According to SevenNet-l3i5 (machine-learned potential), Ca2IrO4 (I4/mmm, tetragonal) has a Voigt–Reuss–Hill shear modulus of 52.57 GPa, a VRH Young's modulus of 141.5 GPa, a C11 of 264.6 GPa, a C12 of 93.68 GPa, a C13 of 97.46 GPa and a C33 of 273.1 GPa.
According to PBEsol, CaCu6Ga2 (P4/mmm) has a mean atomic volume of 14.6 A^3/atom.
At the r²SCAN level, GaO (P41212) shows a calculated lowest direct band-gap energy E_dir of 4.133 eV.
At the r2SCAN+D3(BJ) level, Al2Te2ClBr (Cm, monoclinic) shows a hole eff. mass (directional harmonic avg.) of 0.467 m_e.
According to rVV10, Xe (Fm-3m, cubic) has a mean atomic volume of 54.4 A^3/atom.
At the LDA level, Fe2Ni (Cmcm, orthorhombic) shows a formation energy per atom of 0.03 eV atom⁻¹.
At the LDA level, Li4ZrS4 (I-42m, tetragonal) shows a mean atomic volume of 20.6 A^3/atom.
According to r2SCAN+D3(BJ), BiGaSe2Te (R3m) (at 8 GPa) has a density of electronic states g(E) within roughly 0.2 eV on either side of the Fermi level of 0.184 states/eV per atom.
According to MGGAC, C16H8O3 (P212121, orthorhombic) has a calculated lowest direct band-gap energy E_dir of 3.322 eV.
According to AM05, KHBr2 (R-3m) (remark: without LO-TO splitting) has a top zone-centre optical mode of 973 1/cm.
At the r2SCAN+D3(BJ) level, Nb8Rh (I4/mmm) shows a formation energy per atom of -0.16 eV atom⁻¹.
At the HSE06 level, NbS (P-6m2) (+0.75% biaxial strain in the (0001) plane) shows a calculated electronic band gap of 0.00 eV.